DFT results

BEEF-vdW on rev-vdW-DF2 geometries run on clean Nb(110), ordered monolayer of the carboxylic acid C9H18O2 (R-COOH → RCOO* + ½ H2, R = octyl), packing density 5.21 molecules/nm², 2 per supercell (remark: not checked against measurements) finished: WF of the uncoated surface = 4.68 eV
BEEF-vdW on rev-vdW-DF2 geometries run on clean Al(111), ordered monolayer of the amine C4H11N (R-NH2 → RNH2*, R = butyl), packing density 3.63 molecules/nm², 1 per supercell (remark: not checked against measurements) finished: WF of the uncoated surface = 4.29 eV
r2SCAN+rVV10 on rev-vdW-DF2 geometries run on clean Ni(111), ordered monolayer of the thiol C6H6S (R-SH → RS* + ½ H2, R = phenyl), packing density 3.85 molecules/nm², 2 per supercell (remark: not checked against measurements) finished: WF of the uncoated surface = 5.01 eV
optB88-vdW on rev-vdW-DF2 geometries run on clean RuAl(110) surface, ordered monolayer of the thiol C11H25NS (R-SH → RS* + ½ H2, R = 11-aminoundecyl), packing density 3.19 molecules/nm², 2 per supercell (remark: not checked against measurements; r2SCAN+rVV10's magnetism here may be an artefact; noisy by about 0.05 eV) finished: WF of the uncoated surface = 4.92 eV
optB88-vdW on rev-vdW-DF2 geometries run on bare TiC(100), ordered monolayer of the thiol C8H18S (R-SH → RS* + ½ H2, R = octyl), 5.36 molecules per nm², 1 per cell (remark: not checked against measurements; noisy by about 0.05 eV) finished: WF of the uncoated surface = 4.69 eV
rev-vdW-DF2 run on clean Ir(111), ordered monolayer of the phosphonic acid C18H39O3P (R-PO(OH)2 → RPO3* + H2, R = octadecyl), packing density 5.24 molecules/nm², 1 per supercell (remark: not checked against measurements) finished: WF of the uncoated surface = 5.79 eV
r2SCAN+rVV10 on rev-vdW-DF2 geometries run on clean Cu(110), ordered monolayer of the carboxylic acid C13H26O2 (R-COOH → RCOO* + ½ H2, R = dodecyl), packing density 3.72 molecules/nm², 1 per supercell (remark: not checked against measurements) finished: WF of the uncoated surface = 4.55 eV
BEEF-vdW on rev-vdW-DF2 geometries run on clean RuO₂(110) surface, ordered monolayer of the sulfonic acid C4H10O3S (R-SO3H → RSO3* + H*, R = butyl, H* on a surface anion), packing density 2.55 molecules/nm², 1 per supercell (remark: not checked against measurements; r2SCAN+rVV10's magnetism here may be an artefact) finished: WF of the uncoated surface = 5.78 eV
r2SCAN+rVV10 on rev-vdW-DF2 geometries run on clean Mo(110), ordered monolayer of C6H6O (R-OH → RO* + ½ H2, R = phenyl), packing density 4.09 molecules/nm², 2 per supercell (remark: not checked against measurements) finished: WF of the uncoated surface = 4.77 eV
r2SCAN+rVV10 on rev-vdW-DF2 geometries run on bare θ-TaN(0001), Ta termination, ordered monolayer of the amine C12H27N (R-NH2 → RNH2*, R = dodecyl), packing density 5.38 molecules/nm², 2 per supercell (remark: not checked against measurements) finished: WF of the uncoated surface = 5.24 eV
optB88-vdW on rev-vdW-DF2 geometries run on bare WC(0001), ending in W, ordered monolayer of the phosphonic acid C8H19O3P (R-PO(OH)2 → RPO3H* + ½ H2, R = octyl), packing density 3.9 molecules/nm², 2 per supercell (remark: not checked against measurements; noisy by about 0.05 eV) finished: WF of the uncoated surface = 5.10 eV
optB88-vdW on rev-vdW-DF2 geometries run on bare Au(111), ordered monolayer of the sulfonic acid C4H10O3S (R-SO3H → RSO3* + ½ H2, R = butyl), 3.43 molecules per nm², 1 per cell (remark: not checked against measurements; noisy by about 0.05 eV; without the herringbone reconstruction) finished: WF of the uncoated surface = 5.47 eV
rev-vdW-DF2 run on bare CoSi2(111), ending in a Si-Co-Si trilayer, ordered monolayer of the phosphonic acid C8H19O3P (R-PO(OH)2 → RPO3H* + ½ H2, R = octyl), 4.1 molecules per nm², 2 per cell (remark: not checked against measurements) finished: WF of the uncoated surface = 5.32 eV
optB88-vdW on rev-vdW-DF2 geometries run on bare NiAl(110), ordered monolayer of the thiol C4H10S (R-SH → RS* + ½ H2, R = butyl), 3.46 molecules per nm², 2 per cell (remark: not checked against measurements; noisy by about 0.05 eV) finished: WF of the uncoated surface = 4.88 eV
optB88-vdW on rev-vdW-DF2 geometries run on bare Re(0001), ordered monolayer of the carboxylic acid C5H10O2 (R-COOH → RCOO* + ½ H2, R = butyl), 4.36 molecules per nm², 2 per cell (remark: not checked against measurements; noisy by about 0.05 eV) finished: WF of the uncoated surface = 5.26 eV